Relaxed structures from a DFT study of interstitial Mg at the threading edge (a-type) dislocation in AlN (P63mc)

They can include metastable forms and reference structures, such as a clean host or a free molecule. Learned potentials proposed many of the starting structures, and made any amorphous part.

The defect in the perfect supercell (Al336MgN336, charge +2), relaxed in r2SCAN:
673
Lattice="17.088 -18.8346 0 20.1949 18.8346 0 0 0 9.9566" pbc="T T T"
Al 15.519 -14.342 0.013
Al 21.765 -14.341 0.013
Al 1.553 -0.916 0.013
Mg 18.641 -16.144 0.912
N 17.111 -17.028 1.866
N 18.641 -14.377 1.866
N 15.512 -14.338 1.91
N 21.771 -14.338 1.909
N 10.873 -11.66 1.886
N 13.976 -11.655 1.89
N 17.089 -11.663 1.894
N 20.194 -11.663 1.893
N 23.307 -11.654 1.889
N 9.321 -8.97 1.883
N 12.426 -8.967 1.884
N 15.533 -8.967 1.887
N 18.642 -8.966 1.883
N 21.75 -8.966 1.886
N 24.857 -8.967 1.883
N 7.768 -6.281 1.883
N 10.874 -6.279 1.882
N 13.98 -6.276 1.882
N 17.088 -6.276 1.882
N 20.196 -6.276 1.881
N 23.303 -6.276 1.881
N 26.409 -6.277 1.881
N 29.515 -6.279 1.881
N 6.214 -3.591 1.887
N 9.322 -3.589 1.883
N 12.428 -3.587 1.881
N 15.535 -3.586 1.88
N 18.642 -3.585 1.879
N 21.749 -3.585 1.879
N 24.856 -3.586 1.879
N 27.961 -3.587 1.88
N 31.068 -3.589 1.882
N 1.553 -0.923 1.909
N 4.658 -0.895 1.894
N 7.769 -0.898 1.884
N 10.876 -0.897 1.882
N 13.982 -0.896 1.88
N 17.089 -0.895 1.879
N 20.195 -0.895 1.878
N 23.301 -0.895 1.878
N 26.408 -0.896 1.879
N 29.514 -0.897 1.882
N 32.62 -0.899 1.884
N 35.732 -0.895 1.894
N 3.084 1.806 1.865
N 6.21 1.794 1.893
N 9.323 1.794 1.886
N 12.43 1.795 1.881
N 15.536 1.795 1.879
N 18.642 1.795 1.878
N 21.748 1.795 1.878
N 24.854 1.795 1.879
N 27.96 1.795 1.881
N 31.066 1.794 1.886
N 34.179 1.794 1.894
N 7.774 4.486 1.889
N 10.877 4.485 1.883
N 13.983 4.485 1.88
N 17.089 4.485 1.879
N 20.195 4.485 1.878
N 23.301 4.485 1.879
N 26.407 4.485 1.881
N 29.512 4.485 1.884
N 32.615 4.486 1.889
N 9.322 7.176 1.885
N 12.428 7.175 1.881
N 15.535 7.175 1.879
N 18.642 7.175 1.879
N 21.748 7.175 1.879
N 24.855 7.175 1.88
N 27.961 7.175 1.882
N 10.875 9.865 1.881
N 13.981 9.864 1.881
N 17.088 9.864 1.88
N 20.195 9.865 1.881
N 23.302 9.865 1.882
N 26.409 9.864 1.882
N 15.533 12.553 1.882
N 18.64 12.553 1.884
N 21.748 12.554 1.885
N 24.856 12.553 1.884
N 17.087 15.244 1.886
N 20.193 15.239 1.889
N 23.304 15.24 1.889
Al 13.948 -15.244 2.491
Al 12.416 -12.551 2.48
Al 15.515 -12.531 2.491
Al 18.642 -12.537 2.49
Al 21.769 -12.53 2.49
Al 10.87 -9.863 2.474
Al 13.974 -9.854 2.477
Al 23.31 -9.852 2.477
Al 26.414 -9.862 2.473
Al 17.087 -9.846 2.478
Al 20.197 -9.845 2.478
Al 9.322 -7.177 2.473
Al 12.427 -7.171 2.473
Al 15.534 -7.164 2.473
Al 18.643 -7.161 2.472
Al 21.752 -7.163 2.473
Al 24.858 -7.169 2.471
Al 27.962 -7.175 2.47
Al 4.667 -4.499 2.477
Al 7.775 -4.492 2.474
Al 10.879 -4.485 2.472
Al 13.983 -4.48 2.471
Al 17.089 -4.476 2.47
Al 20.196 -4.476 2.47
Al 23.302 -4.478 2.47
Al 26.407 -4.483 2.47
Al 29.51 -4.488 2.47
Al 3.119 -1.825 2.491
Al 6.23 -1.806 2.479
Al 9.332 -1.799 2.473
Al 12.434 -1.793 2.471
Al 15.538 -1.79 2.469
Al 18.643 -1.789 2.468
Al 21.748 -1.789 2.468
Al 24.852 -1.791 2.469
Al 27.955 -1.795 2.47
Al 31.057 -1.8 2.473
Al 34.159 -1.806 2.478
Al 4.678 0.887 2.49
Al 7.786 0.889 2.478
Al 10.886 0.895 2.473
Al 13.988 0.898 2.47
Al 17.091 0.899 2.468
Al 20.195 0.899 2.467
Al 23.299 0.899 2.468
Al 26.402 0.897 2.47
Al 29.504 0.894 2.473
Al 32.604 0.888 2.478
Al 35.712 0.886 2.49
Al 6.247 3.591 2.49
Al 9.337 3.588 2.477
Al 12.436 3.588 2.471
Al 15.539 3.588 2.469
Al 18.643 3.588 2.468
Al 21.747 3.588 2.468
Al 24.851 3.588 2.469
Al 27.954 3.587 2.472
Al 31.053 3.587 2.477
Al 7.779 6.285 2.479
Al 10.881 6.28 2.473
Al 13.985 6.278 2.47
Al 17.089 6.277 2.469
Al 20.195 6.277 2.469
Al 23.3 6.277 2.469
Al 26.405 6.277 2.471
Al 29.509 6.279 2.474
Al 12.429 8.968 2.471
Al 15.534 8.966 2.47
Al 18.641 8.965 2.47
Al 21.747 8.964 2.471
Al 24.854 8.965 2.471
Al 27.96 8.967 2.472
Al 13.978 11.655 2.471
Al 17.084 11.652 2.472
Al 20.193 11.651 2.473
Al 23.302 11.652 2.474
Al 26.411 11.653 2.473
Al 15.526 14.341 2.473
Al 18.634 14.335 2.477
Al 21.748 14.335 2.48
Al 20.182 17.01 2.49
Al 16.996 -15.194 2.585
Al 20.287 -15.194 2.585
Al 1.553 0.79 2.585
N 13.981 -15.245 4.388
N 17.086 -15.246 4.441
N 20.197 -15.246 4.441
N 12.428 -12.557 4.38
N 15.532 -12.559 4.388
N 18.642 -12.566 4.387
N 21.751 -12.558 4.387
N 10.875 -9.867 4.374
N 13.982 -9.865 4.377
N 17.089 -9.862 4.374
N 20.195 -9.861 4.373
N 23.302 -9.865 4.376
N 26.408 -9.866 4.373
N 9.323 -7.177 4.372
N 12.429 -7.175 4.372
N 15.535 -7.172 4.372
N 18.642 -7.172 4.372
N 21.749 -7.171 4.371
N 24.855 -7.174 4.371
N 27.961 -7.176 4.37
N 4.661 -4.486 4.377
N 7.77 -4.487 4.373
N 10.877 -4.485 4.371
N 13.982 -4.483 4.37
N 17.089 -4.482 4.369
N 20.195 -4.482 4.369
N 23.301 -4.482 4.369
N 26.407 -4.484 4.369
N 29.513 -4.486 4.37
N 3.104 -1.796 4.388
N 6.218 -1.796 4.374
N 9.324 -1.795 4.372
N 12.43 -1.794 4.37
N 15.536 -1.792 4.368
N 18.642 -1.792 4.367
N 21.748 -1.792 4.367
N 24.854 -1.793 4.368
N 27.96 -1.794 4.369
N 31.066 -1.796 4.372
N 34.172 -1.796 4.374
N 1.553 0.893 4.441
N 4.653 0.901 4.387
N 7.771 0.894 4.374
N 10.878 0.896 4.372
N 13.984 0.897 4.369
N 17.089 0.898 4.367
N 20.195 0.898 4.367
N 23.301 0.898 4.367
N 26.406 0.897 4.369
N 29.512 0.896 4.371
N 32.619 0.894 4.374
N 35.737 0.901 4.388
N 6.214 3.59 4.387
N 9.322 3.587 4.376
N 12.429 3.588 4.37
N 15.536 3.588 4.368
N 18.642 3.589 4.367
N 21.748 3.588 4.367
N 24.854 3.588 4.368
N 27.961 3.588 4.371
N 31.068 3.587 4.376
N 7.767 6.278 4.379
N 10.874 6.278 4.372
N 13.981 6.278 4.369
N 17.088 6.279 4.368
N 20.195 6.279 4.368
N 23.302 6.279 4.368
N 26.409 6.278 4.37
N 29.516 6.278 4.373
N 12.426 8.968 4.37
N 15.534 8.968 4.369
N 18.641 8.969 4.369
N 21.748 8.969 4.37
N 24.855 8.969 4.37
N 27.963 8.968 4.372
N 13.979 11.658 4.37
N 17.087 11.658 4.371
N 20.194 11.659 4.373
N 23.302 11.659 4.373
N 26.41 11.658 4.372
N 15.531 14.348 4.372
N 18.64 14.349 4.376
N 21.748 14.35 4.379
N 20.198 17.039 4.388
Al 17.073 -17.05 5.017
Al 15.506 -14.334 5.006
Al 18.642 -14.333 5.017
Al 21.778 -14.334 5.005
Al 10.866 -11.657 4.965
Al 13.969 -11.649 4.973
Al 17.076 -11.641 4.963
Al 20.208 -11.641 4.963
Al 23.315 -11.648 4.972
Al 9.318 -8.97 4.962
Al 12.423 -8.964 4.964
Al 15.529 -8.957 4.963
Al 18.642 -8.954 4.964
Al 21.755 -8.956 4.963
Al 24.861 -8.962 4.963
Al 7.769 -6.284 4.962
Al 10.875 -6.278 4.961
Al 13.98 -6.272 4.96
Al 17.088 -6.269 4.96
Al 20.197 -6.268 4.96
Al 23.305 -6.27 4.96
Al 26.41 -6.275 4.959
Al 29.514 -6.28 4.959
Al 6.221 -3.6 4.963
Al 9.327 -3.592 4.961
Al 12.431 -3.586 4.96
Al 15.536 -3.582 4.959
Al 18.643 -3.581 4.958
Al 21.749 -3.582 4.958
Al 24.855 -3.584 4.958
Al 27.958 -3.588 4.959
Al 31.062 -3.593 4.961
Al 1.553 -0.931 5.005
Al 4.67 -0.918 4.963
Al 7.779 -0.903 4.964
Al 10.883 -0.898 4.961
Al 13.986 -0.895 4.958
Al 17.091 -0.893 4.957
Al 20.195 -0.893 4.957
Al 23.3 -0.894 4.957
Al 26.404 -0.896 4.958
Al 29.507 -0.899 4.96
Al 32.61 -0.904 4.964
Al 35.719 -0.918 4.963
Al 3.122 1.785 5.017
Al 6.236 1.795 4.963
Al 9.335 1.794 4.963
Al 12.437 1.795 4.96
Al 15.539 1.796 4.958
Al 18.643 1.796 4.957
Al 21.747 1.795 4.957
Al 24.851 1.795 4.958
Al 27.953 1.794 4.96
Al 31.054 1.793 4.963
Al 34.153 1.794 4.963
Al 7.784 4.49 4.972
Al 10.884 4.487 4.963
Al 13.987 4.485 4.959
Al 17.091 4.485 4.957
Al 20.195 4.484 4.957
Al 23.299 4.484 4.957
Al 26.403 4.485 4.959
Al 29.506 4.486 4.963
Al 32.606 4.489 4.972
Al 9.329 7.18 4.964
Al 12.432 7.176 4.96
Al 15.537 7.174 4.958
Al 18.642 7.173 4.958
Al 21.747 7.173 4.958
Al 24.853 7.173 4.959
Al 27.957 7.175 4.961
Al 10.877 9.867 4.96
Al 13.981 9.863 4.959
Al 17.087 9.861 4.959
Al 20.194 9.86 4.96
Al 23.301 9.86 4.961
Al 26.407 9.861 4.961
Al 15.531 12.549 4.96
Al 18.638 12.546 4.963
Al 21.747 12.546 4.965
Al 24.857 12.547 4.964
Al 17.08 15.234 4.963
Al 20.191 15.229 4.972
Al 23.305 15.229 4.972
N 17.073 -17.05 6.928
N 15.536 -14.351 6.902
N 21.747 -14.351 6.902
N 18.641 -14.333 6.928
N 10.874 -11.661 6.865
N 13.981 -11.659 6.872
N 23.303 -11.659 6.872
N 17.075 -11.643 6.858
N 20.208 -11.643 6.858
N 9.321 -8.971 6.861
N 12.427 -8.969 6.863
N 15.53 -8.961 6.862
N 18.642 -8.963 6.864
N 21.754 -8.961 6.861
N 24.857 -8.968 6.862
N 7.769 -6.283 6.861
N 10.874 -6.279 6.861
N 13.979 -6.275 6.86
N 17.087 -6.274 6.86
N 20.196 -6.274 6.86
N 23.305 -6.274 6.859
N 26.409 -6.278 6.859
N 29.515 -6.28 6.859
N 6.218 -3.597 6.862
N 9.323 -3.59 6.861
N 12.428 -3.586 6.859
N 15.535 -3.585 6.858
N 18.642 -3.585 6.857
N 21.749 -3.585 6.857
N 24.856 -3.585 6.857
N 27.961 -3.588 6.858
N 31.067 -3.591 6.86
N 1.554 -0.897 6.902
N 4.668 -0.917 6.858
N 7.772 -0.9 6.864
N 10.877 -0.897 6.86
N 13.983 -0.895 6.858
N 17.089 -0.895 6.857
N 20.195 -0.895 6.856
N 23.301 -0.895 6.857
N 26.407 -0.896 6.857
N 29.512 -0.897 6.86
N 32.618 -0.9 6.864
N 35.722 -0.917 6.858
N 3.122 1.784 6.928
N 6.234 1.796 6.858
N 9.33 1.795 6.861
N 12.432 1.795 6.859
N 15.537 1.795 6.857
N 18.642 1.795 6.856
N 21.748 1.795 6.856
N 24.853 1.795 6.857
N 27.958 1.795 6.859
N 31.06 1.794 6.861
N 34.155 1.796 6.858
N 7.768 4.484 6.872
N 10.876 4.485 6.862
N 13.983 4.485 6.858
N 17.089 4.485 6.857
N 20.195 4.485 6.856
N 23.301 4.485 6.857
N 26.407 4.485 6.859
N 29.514 4.485 6.863
N 32.622 4.484 6.872
N 9.321 7.175 6.864
N 12.428 7.175 6.859
N 15.535 7.175 6.858
N 18.642 7.175 6.857
N 21.748 7.175 6.858
N 24.855 7.175 6.859
N 27.962 7.175 6.861
N 10.874 9.865 6.86
N 13.98 9.864 6.859
N 17.088 9.864 6.859
N 20.195 9.865 6.86
N 23.301 9.865 6.86
N 26.409 9.864 6.86
N 15.533 12.551 6.859
N 18.641 12.554 6.862
N 21.748 12.555 6.864
N 24.855 12.554 6.863
N 17.084 15.238 6.862
N 20.195 15.246 6.872
N 23.302 15.245 6.872
Al 18.642 -12.485 7.415
Al 21.753 -7.16 7.449
Al 24.857 -7.169 7.449
Al 27.961 -7.175 7.449
Al 10.88 -4.486 7.449
Al 13.983 -4.479 7.449
Al 17.089 -4.475 7.448
Al 20.196 -4.475 7.448
Al 23.303 -4.477 7.447
Al 26.406 -4.483 7.448
Al 29.509 -4.489 7.449
Al 12.435 -1.793 7.449
Al 15.539 -1.79 7.447
Al 18.643 -1.788 7.446
Al 21.748 -1.789 7.446
Al 24.852 -1.791 7.447
Al 27.954 -1.796 7.448
Al 4.723 0.86 7.415
Al 10.89 0.895 7.45
Al 13.989 0.898 7.448
Al 17.092 0.899 7.446
Al 20.195 0.9 7.446
Al 23.299 0.899 7.446
Al 26.401 0.897 7.447
Al 29.5 0.894 7.45
Al 35.667 0.86 7.415
Al 12.436 3.588 7.449
Al 15.539 3.588 7.447
Al 18.643 3.588 7.446
Al 21.747 3.588 7.446
Al 24.851 3.588 7.447
Al 27.954 3.587 7.449
Al 13.985 6.278 7.448
Al 17.09 6.277 7.447
Al 20.195 6.277 7.447
Al 23.3 6.277 7.447
Al 26.405 6.277 7.449
Al 12.429 8.968 7.449
Al 15.534 8.966 7.448
Al 18.641 8.965 7.448
Al 21.747 8.965 7.449
Al 24.854 8.965 7.449
Al 13.977 11.654 7.449
Al 17.084 11.652 7.45
Al 15.524 14.338 7.45
Al 13.962 -15.25 7.465
Al 17.078 -15.242 7.472
Al 20.205 -15.242 7.472
Al 12.419 -12.552 7.458
Al 15.527 -12.54 7.465
Al 21.757 -12.539 7.465
Al 10.871 -9.864 7.452
Al 13.976 -9.855 7.454
Al 23.308 -9.854 7.454
Al 26.413 -9.862 7.451
Al 17.081 -9.837 7.451
Al 20.203 -9.837 7.451
Al 9.323 -7.179 7.45
Al 12.428 -7.171 7.45
Al 15.532 -7.161 7.45
Al 18.643 -7.158 7.45
Al 4.666 -4.496 7.454
Al 7.776 -4.495 7.451
Al 3.118 -1.81 7.465
Al 6.235 -1.815 7.452
Al 9.335 -1.8 7.451
Al 31.055 -1.802 7.45
Al 34.155 -1.816 7.451
Al 1.554 0.885 7.472
Al 7.797 0.89 7.451
Al 32.593 0.889 7.451
Al 6.233 3.586 7.465
Al 9.334 3.588 7.454
Al 31.056 3.586 7.454
Al 7.777 6.284 7.457
Al 10.88 6.28 7.451
Al 29.509 6.279 7.452
Al 27.96 8.967 7.45
Al 20.193 11.652 7.451
Al 23.302 11.652 7.452
Al 26.411 11.653 7.451
Al 18.634 14.338 7.454
Al 21.748 14.338 7.457
Al 20.183 17.024 7.465
N 18.642 -12.417 9.314
N 9.324 -7.179 9.35
N 15.532 -7.164 9.35
N 18.642 -7.162 9.349
N 21.752 -7.163 9.349
N 24.855 -7.174 9.349
N 27.96 -7.177 9.348
N 10.879 -4.487 9.349
N 13.982 -4.481 9.348
N 17.089 -4.478 9.347
N 20.196 -4.478 9.347
N 23.302 -4.48 9.347
N 26.406 -4.485 9.347
N 29.511 -4.488 9.348
N 9.332 -1.8 9.35
N 12.433 -1.794 9.348
N 15.537 -1.791 9.346
N 18.642 -1.791 9.346
N 21.748 -1.791 9.346
N 24.853 -1.792 9.346
N 27.957 -1.795 9.348
N 31.058 -1.8 9.349
N 4.781 0.826 9.315
N 35.608 0.826 9.315
N 10.887 0.895 9.35
N 13.986 0.898 9.347
N 17.09 0.899 9.345
N 20.195 0.899 9.345
N 23.3 0.898 9.346
N 26.404 0.897 9.347
N 29.503 0.895 9.349
N 12.429 3.588 9.349
N 15.536 3.589 9.347
N 18.642 3.589 9.345
N 21.748 3.589 9.345
N 24.854 3.588 9.347
N 27.961 3.588 9.349
N 13.981 6.278 9.347
N 17.088 6.279 9.346
N 20.195 6.279 9.346
N 23.302 6.279 9.347
N 26.409 6.279 9.348
N 12.426 8.967 9.348
N 15.534 8.968 9.347
N 18.641 8.969 9.348
N 21.748 8.969 9.348
N 24.855 8.969 9.349
N 27.963 8.968 9.35
N 13.977 11.655 9.348
N 17.087 11.658 9.349
N 15.526 14.34 9.35
N 13.99 -15.257 9.369
N 17.134 -15.274 9.414
N 20.149 -15.274 9.414
N 12.432 -12.559 9.358
N 15.547 -12.56 9.369
N 21.736 -12.56 9.368
N 10.876 -9.868 9.352
N 13.983 -9.865 9.355
N 23.301 -9.865 9.354
N 26.407 -9.867 9.351
N 17.079 -9.834 9.352
N 20.204 -9.834 9.352
N 12.43 -7.175 9.35
N 4.662 -4.485 9.355
N 7.776 -4.494 9.351
N 3.111 -1.782 9.368
N 6.237 -1.818 9.353
N 34.153 -1.819 9.352
N 1.553 0.949 9.414
N 7.8 0.889 9.352
N 32.59 0.889 9.352
N 6.205 3.578 9.368
N 9.321 3.586 9.354
N 31.068 3.586 9.354
N 7.764 6.276 9.357
N 10.873 6.277 9.351
N 29.517 6.278 9.352
N 20.195 11.66 9.351
N 23.301 11.66 9.351
N 26.41 11.658 9.351
N 18.64 14.35 9.354
N 21.748 14.354 9.357
N 20.191 17.052 9.368
Al 16.893 -17.154 9.8
Al 18.642 -14.125 9.8
Al 3.302 1.681 9.799
Al 10.867 -11.658 9.943
Al 13.97 -11.65 9.948
Al 23.313 -11.649 9.947
Al 9.319 -8.972 9.94
Al 12.423 -8.965 9.941
Al 24.862 -8.962 9.94
Al 15.523 -8.944 9.944
Al 18.642 -8.941 9.941
Al 21.762 -8.943 9.943
Al 7.772 -6.288 9.94
Al 10.875 -6.279 9.939
Al 13.978 -6.269 9.94
Al 17.087 -6.264 9.939
Al 20.198 -6.264 9.938
Al 23.307 -6.267 9.939
Al 26.41 -6.276 9.938
Al 29.513 -6.282 9.938
Al 6.229 -3.612 9.944
Al 9.33 -3.595 9.94
Al 12.432 -3.586 9.938
Al 15.536 -3.581 9.937
Al 18.643 -3.58 9.937
Al 21.75 -3.58 9.936
Al 24.855 -3.583 9.937
Al 27.957 -3.589 9.937
Al 31.059 -3.597 9.939
Al 7.791 -0.91 9.941
Al 10.887 -0.899 9.939
Al 13.988 -0.894 9.937
Al 17.091 -0.893 9.936
Al 20.196 -0.892 9.935
Al 23.3 -0.894 9.935
Al 26.403 -0.896 9.937
Al 29.502 -0.901 9.939
Al 32.599 -0.911 9.941
Al 9.35 1.793 9.943
Al 12.441 1.795 9.939
Al 15.541 1.796 9.936
Al 18.644 1.796 9.935
Al 21.747 1.796 9.935
Al 24.85 1.795 9.936
Al 27.949 1.794 9.939
Al 31.039 1.792 9.943
Al 7.782 4.489 9.947
Al 10.884 4.487 9.94
Al 13.987 4.486 9.937
Al 17.091 4.485 9.936
Al 20.195 4.484 9.935
Al 23.299 4.484 9.936
Al 26.403 4.485 9.938
Al 29.506 4.486 9.941
Al 32.608 4.488 9.947
Al 9.328 7.179 9.942
Al 12.432 7.175 9.938
Al 15.537 7.174 9.936
Al 18.642 7.173 9.936
Al 21.747 7.173 9.937
Al 24.853 7.173 9.937
Al 27.958 7.174 9.939
Al 10.877 9.866 9.938
Al 13.981 9.862 9.938
Al 17.087 9.86 9.937
Al 20.194 9.86 9.938
Al 23.301 9.86 9.939
Al 26.407 9.861 9.939
Al 15.529 12.545 9.939
Al 18.639 12.546 9.941
Al 21.747 12.547 9.942
Al 24.856 12.546 9.941
Al 17.072 15.222 9.944
Al 20.191 15.231 9.947
Al 23.305 15.231 9.947
Al 17.059 -11.595 9.953
Al 20.225 -11.595 9.953
Al 4.701 -0.956 9.953
Al 35.688 -0.956 9.954
Al 6.285 1.787 9.953
Al 34.105 1.786 9.954
